DFT results

Calculations on the initial uptake of bis(cyclopentadienyl)dimethylhafnium after the inhibitor bis(dimethylamino)dimethylsilane (100 Pa; a full layer wherever it stays) on Cu(111) (clean) vs. a-SiO2 (4.1 OH nm⁻²) (P_prec = 10 Pa) with transition-state theory on optB88-vdW//r2SCAN+rVV10 (no better than guessing on published processes) (remark: r2SCAN+rVV10 missed its lab check on sticking probabilities; first steps on ideal surfaces, not a film's selectivity; one patch of a glass that a learned potential made; the limits are for a further step that takes 1 s or no time; the slab has a lower form; this approach missed its lab check on selectivity; uptake on Cu(111) may be too high; uptake on SiO2 is rough) yield a lower bound on log10 of the ratio of uptake rates, Cu(111) to SiO2, at 150 °C of 1.3, a lower bound on log10 of the ratio of uptake rates, Cu(111) to SiO2, at 250 °C of 0.9, a lower bound on log10 of the ratio of uptake rates, Cu(111) to SiO2, at 350 °C of 0.9, a log10(uptake rate on Cu(111) / uptake rate on SiO2) at 150 °C, upper limit of 7.0, a log10(uptake rate on Cu(111) / uptake rate on SiO2) at 250 °C, upper limit of 5.8 and a log10(uptake rate on Cu(111) / uptake rate on SiO2) at 350 °C, upper limit of 5.0.